Calculated properties

*SiI → *I + *Si on Mo(110), Si precoverage 16.9 atoms/nm², surface cell area 1.12 nm²
functional: harmonic transition-state theory on r2SCAN+rVV10//rev-vdW-DF2
remark: the same calculation in rev-vdW-DF2 missed its lab check on clean surfaces' barriers; the barrier may be too high, as the path starts above the reactants' lowest state; the saddle has no imaginary mode on a rigid slab
base-10 logarithm of the per-site reverse rate constant in s⁻¹ at 300 °C and unit coverages: 10.1

the reaction CH3Cl* → CH3* + Cl* on Si-terminated TaSi2(10-12)
functional: harmonic transition-state theory on RPBE//rev-vdW-DF2
remark: a structure isn't fully relaxed
base-10 logarithm of the per-site reverse rate constant in s⁻¹ at 300 °C and unit coverages: -6.4
log₁₀ of the surface reaction probability per collision from the gas phase at 300 °C: -10.8

elementary step IrH(CO)4* + * → IrH(CO)3* + CO* on Ir(111)
functional: harmonic transition-state theory on RPBE//rev-vdW-DF2
remark: it probably has a faster way to split; no saddle, as the path falls straight to the products; a reactant or product has no intact minimum
base-10 logarithm of the per-site reverse rate constant in s⁻¹ at 300 °C and unit coverages: 0.7

bond scission in SiH2I2* yielding SiHI2* + H* on hexagonal MoSi2(10-11) terminated by Si atoms
functional: harmonic transition-state theory on r2SCAN+rVV10//rev-vdW-DF2
remark: the same calculation in rev-vdW-DF2 missed its lab check on barriers; the surface itself rearranges; an adsorbate has partly split; the saddle is mainly another motion than the bond's breaking; further bonds break past the saddle
base-10 logarithm of the per-site reverse rate constant in s⁻¹ at 300 °C and unit coverages: -1.4

SiH_ads → H_ads + Si_ads on the (10-15) surface of ruthenium
functional: harmonic transition-state theory on optB88-vdW//rev-vdW-DF2
remark: the same calculation in rev-vdW-DF2 missed its lab check on barriers
base-10 logarithm of the per-site reverse rate constant in s⁻¹ at 300 °C and unit coverages: 9.3

the reaction Al(CH2CHCH2)(C2H5)* → Al(CH2CHCH2)* + C2H5* on Al/Rh-terminated RhAl(110)
functional: harmonic transition-state theory on r2SCAN+rVV10//rev-vdW-DF2
remark: the same calculation in rev-vdW-DF2 missed its lab check on barriers; the path may not begin at the reactant's pose
base-10 logarithm of the per-site reverse rate constant in s⁻¹ at 300 °C and unit coverages: 9.4

AlH2F* → AlHF* + H* on Rh(111)
functional: harmonic transition-state theory on r2SCAN+rVV10//rev-vdW-DF2
remark: the same calculation in rev-vdW-DF2 missed its lab check on barriers; a bond is so stretched that an adsorbate may be little more than its pieces; the slab's lower magnetic state isn't used
base-10 logarithm of the per-site reverse rate constant in s⁻¹ at 300 °C and unit coverages: 12.8

SiClI2_ads → SiI2_ads + Cl_ads on silicon-terminated NbSi2(10-12)
functional: harmonic transition-state theory on optB88-vdW//rev-vdW-DF2
remark: the same calculation in rev-vdW-DF2 missed its lab check on barriers; the surface itself rearranges
base-10 logarithm of the per-site reverse rate constant in s⁻¹ at 300 °C and unit coverages: 7.1

elementary step *SiI4 → *SiI3 + *I on the Si/Ti-terminated (131) facet of TiSi2 (C54 structure, a < b < c)
functional: harmonic transition-state theory on RPBE//rev-vdW-DF2
remark: it probably has a faster way to split; no saddle, as the path falls straight to the products; a reactant or product has no intact minimum
base-10 logarithm of the per-site reverse rate constant in s⁻¹ at 300 °C and unit coverages: 0.2

the reaction Ti(CH3)2* + H* → Ti(CH3)* + CH4* on Al-terminated Al3Ti(110)
functional: harmonic transition-state theory on r2SCAN+rVV10//rev-vdW-DF2
remark: the same calculation in rev-vdW-DF2 missed its lab check on barriers; the saddle is only one stage's, and another may be higher; DFT didn't follow the whole path
base-10 logarithm of the per-site reverse rate constant in s⁻¹ at 300 °C and unit coverages: 5.3

surface reaction SiHCl2(ads) → SiHCl(ads) + Cl(ads) on ScSi(010) with mixed Sc/Si termination (c < a < b)
functional: harmonic transition-state theory on optB88-vdW//rev-vdW-DF2
remark: the same calculation in rev-vdW-DF2 missed its lab check on barriers; the program warned about an electronic state; no saddle was found on the path; a reactant or product has no intact minimum; further bonds break past the saddle
base-10 logarithm of the per-site reverse rate constant in s⁻¹ at 300 °C and unit coverages: 7.6

step SiI3N(C(CH3)(NCH(CH3)2))(CH(CH3)2)(ad) → MeC(NiPr)2(ad) + SiI3(ad) at the Ni-terminated (100) face of δ-phase Ni2Si (axis convention b < a < c), iPr-amd: N,N'-diisopropylacetamidinate
functional: harmonic transition-state theory on optB88-vdW//rev-vdW-DF2
remark: the same calculation in rev-vdW-DF2 missed its lab check on barriers; the path may rise further; only an estimate, as no saddle converged; further bonds break past the saddle
base-10 logarithm of the per-site reverse rate constant in s⁻¹ at 300 °C and unit coverages: -5.3
log₁₀ of the surface reaction probability per collision from the gas phase at 300 °C: 0.0

the reaction SiH2Br* → SiHBr* + H* on W(110)
functional: harmonic transition-state theory on RPBE//rev-vdW-DF2
base-10 logarithm of the per-site reverse rate constant in s⁻¹ at 300 °C and unit coverages: 8.7

elementary step SiClN(C(CH3)(NCH3))(CH3)* → SiCl* + Me-amd* over Si-terminated RhSi(011) (structure type MnP, b < a < c setting), Me-amd: N,N'-dimethylacetamidinate
functional: harmonic transition-state theory on r2SCAN+rVV10//rev-vdW-DF2
remark: the same calculation in rev-vdW-DF2 missed its lab check on barriers; a lower minimum than the products' lies just after the saddle
base-10 logarithm of the per-site reverse rate constant in s⁻¹ at 300 °C and unit coverages: 10.3

cleavage of hydrogen from surface-bound CH2C, with CHC and H both staying adsorbed, on θ-CuAl2(001) terminated by aluminum
functional: harmonic transition-state theory on RPBE//rev-vdW-DF2
remark: the surface itself rearranges
base-10 logarithm of the per-site reverse rate constant in s⁻¹ at 300 °C and unit coverages: 7.9

the reaction Co(acac)3* + H* → Co(acac)2* + Hacac* on Al/Co-terminated CoAl(110), Hacac: acetylacetone (enol), acac: acetylacetonate
functional: harmonic transition-state theory on optB88-vdW//rev-vdW-DF2
remark: the same calculation in rev-vdW-DF2 missed its lab check on barriers; DFT didn't follow the whole path
base-10 logarithm of the per-site reverse rate constant in s⁻¹ at 300 °C and unit coverages: -0.8